{"formula": "tetragonal zircon BiVO4", "xc": "HSE06 hybrid DFT", "calculated lowest direct bandgap [eV]": 3.74, "calculated band gap with SOC [eV]": 3.47}
{"formula": "Cd4TeSeS2", "sg": "I-42m, #121", "xc": "r²SCAN+rVV10", "rigidity modulus [GPa]": 15, "Young's modulus [GPa]": 40}